DFT results

Q: What does DFT-r2SCAN give for Cr2Nb4Si5 (Ibam)?
A: The bulk modulus B is 173 GPa.

Q: What does r2SCAN+U give for Ag2MnO4Zn (P2/m)?
A: The bulk modulus B is 147 GPa.

Task: estimate the DFT-r2SCAN result for CuIn12La4 (Im-3m).
Answer: bulk modulus B 59 GPa

Task: estimate the DFT-r2SCAN result for Ga3Ge2Mg8 (Cmmm).
Answer: bulk modulus B 51 GPa

Q: What does r2SCAN+U give for Fe5O8 (C2/m)?
A: The bulk modulus B is 145 GPa.

Task: estimate the DFT-r2SCAN result for In6LaY (P4/mmm).
Answer: bulk modulus B 58 GPa

Q: What does DFT-r2SCAN give for Cu2CoSiS4 (I-42m)?
A: The bulk modulus B is 88 GPa.

Task: estimate the DFT-r2SCAN result for O5SSn (C2/c).
Answer: bulk modulus B 67 GPa

Q: What does r2SCAN+rVV10 give for MoS4Se4W3 (P3m1)?
A: The bulk modulus B is 56 GPa.

Task: estimate the DFT-r2SCAN result for WPd4Ag (Pmmm).
Answer: bulk modulus B 190 GPa

Task: estimate the DFT-r2SCAN result for pyrochlore gadolinium hafnate.
Answer: bulk modulus B 182 GPa

Task: estimate the DFT-r2SCAN result for GeNa2O6Te (P-31c).
Answer: bulk modulus B 94 GPa